{"formula": "cubic K2LiAlF6", "xc": "DFT (r2SCAN)", "formation energy per atom [eV/atom]": -3.49}
{"formula": "NaGeAsO5", "sg": "P1", "xc": "DFT (r2SCAN)", "formation energy per atom [eV/atom]": -1.67}
{"formula": "monoclinic K3NaLi2(BO3)2", "sg": "C2", "xc": "DFT-PBE", "formation energy per atom [eV/atom]": -1.99}
{"formula": "SmCu2Ge2", "sg": "I4/mmm", "xc": "DFT-PBE", "formation energy per atom [eV/atom]": -0.53}
{"formula": "orthorhombic TaCo2Ni", "sg": "Ama2", "xc": "DFT (r2SCAN)", "formation energy per atom [eV/atom]": -0.18}
{"formula": "orthorhombic CsTh2Se6", "sg": "Immm", "xc": "DFT (r2SCAN)", "formation energy per atom [eV/atom]": -1.71}
{"formula": "monoclinic LiOH·2H2O", "sg": "Pm", "xc": "r2SCAN+rVV10", "formation energy per atom [eV/atom]": -1.24}
{"formula": "NaCoF3", "sg": "P21/c", "xc": "r2SCAN+U", "formation energy per atom [eV/atom]": -2.63}
{"formula": "FeCoNi2Al4", "sg": "P4/mmm", "xc": "DFT (r2SCAN)", "formation energy per atom [eV/atom]": -0.51}
{"formula": "monoclinic Be4SiN4", "sg": "Pm", "xc": "DFT-PBE", "formation energy per atom [eV/atom]": -1.07}
{"formula": "monoclinic C5H2N3Cl", "sg": "Cm", "xc": "r2SCAN+D4", "formation energy per atom [eV/atom]": 0.31}
{"formula": "tetragonal Nb5Co9Ga3Ge2", "sg": "P-4", "xc": "DFT (r2SCAN)", "formation energy per atom [eV/atom]": -0.31}
{"formula": "hexagonal Mn2BiSb", "sg": "P63/mmc", "xc": "DFT (r2SCAN)", "formation energy per atom [eV/atom]": -0.10}
{"formula": "hexagonal KNb3Se6", "sg": "P6322", "xc": "DFT (r2SCAN)", "formation energy per atom [eV/atom]": -1.16}
{"formula": "orthorhombic perovskite PbRuO3", "sg": "Pnma", "xc": "DFT (r2SCAN)", "formation energy per atom [eV/atom]": -1.13}
{"formula": "orthorhombic Ba3Fe2O6", "sg": "Imm2", "xc": "r2SCAN+U", "formation energy per atom [eV/atom]": -2.40}
{"formula": "monoclinic Na3Ni5O10Br2", "sg": "Cm", "xc": "r2SCAN+rVV10", "formation energy per atom [eV/atom]": -1.20}
{"formula": "Ta3Co4Si2", "sg": "Cm", "xc": "DFT (r2SCAN)", "formation energy per atom [eV/atom]": -0.46}
{"formula": "Sr3Cd2Zn4Ga4Ge2", "sg": "I4/mmm", "xc": "DFT (r2SCAN)", "formation energy per atom [eV/atom]": -0.42}
{"formula": "orthorhombic CsBiHf2O6", "sg": "Pmn21", "xc": "DFT (r2SCAN)", "formation energy per atom [eV/atom]": -2.82}
{"formula": "tetragonal CsAg2CuSe3", "sg": "P42/mmc", "xc": "r2SCAN+rVV10", "formation energy per atom [eV/atom]": -0.45}
{"formula": "tetragonal KNa2ZnH5", "sg": "I4/mcm", "xc": "DFT (r2SCAN)", "formation energy per atom [eV/atom]": -0.26}
{"formula": "hexagonal HfMn6Sn4As2", "sg": "P6/mmm", "xc": "DFT (r2SCAN)", "formation energy per atom [eV/atom]": -0.18}
{"formula": "LuZrSn4", "sg": "I41md", "xc": "DFT (r2SCAN)", "formation energy per atom [eV/atom]": -0.46}